Crystal, Case, Theory, Remark, Result
"dehydrated amorphous SiO2 with strained, exposed Si sites and 1.4 free OH/nm²", "C atom (in C3H7Cl2Si; bonded to 2 H and 2 C) of reacted Si(nPr)Cl3 (split into C3H7Cl2Si (on O) and Cl (on Si)), areal coverage of 0.69 per square nanometer", HSE06 ΔSCF on r2SCAN+rVV10 geometries, "its lab check passed, but had no case like this; one small patch, and a learned potential made the glass; the surface is metastable, as it has a lower form; other products may be lower", "C 1s core ionization energy (relative to the vacuum level of the surface with no adsorbate, calibrated using one experimental peak) 290.67 eV"
Ru(0001)-(2×2) with 0.25 ML of O in hcp sites, "C atom (in C10H9Ru; bonded to 2 C and Ru, and to 3 Ru of the surface) of the adsorbed product of the step RuCp2 → C10H9Ru* + H* (RuCp2 dissociates at a C-H bond of a ring), areal coverage of 0.99 per square nanometer", r2SCAN ΔSCF on r2SCAN+rVV10 geometries, "its lab check passed, but had no case like this; the product may have lower forms", "C 1s binding energy (referenced to the Fermi level, calibrated to one measured line) 284.31 eV"
amorphous Al2O3 with 7.2 OH per nm², "C atom (in C12H33HfN4; bonded to 2 H, N and C; C-N 1.48 Å, C-C 1.52 Å) of reacted Hf(NEtMe)4 (turned into C12H33HfN4 (with H from the slab, on O)), coverage 0.45 per nm²", HSE06 ΔSCF on r2SCAN+rVV10 geometries, "its lab check passed, but had no case like this; one small patch, and a learned potential made the glass; the surface is metastable, as it has a lower form; other products may be lower", "C 1s core ionization energy (relative to the vacuum level of the surface with no adsorbate, calibrated using one experimental peak) 291.34 eV"